First-principles data

HfSnSe2S2 (P1) / DFT-PBE / energy of mixing from HfSnS4 and HfSnSe4 in the Pc structure 15.16 meV/atom